compound & space group & method & formation energy from the elements [eV atom⁻¹] \\
\hline
Mn₂VGa & #123 & DFT-r2SCAN & -0.3 \\
CrAgAu₆ & #123 & DFT-r2SCAN & -0.1 \\
WFe₄Zn & #216 & DFT-r2SCAN & 0.2 \\
YZrMn₁₇ & #1 & DFT-r2SCAN & 0.0 \\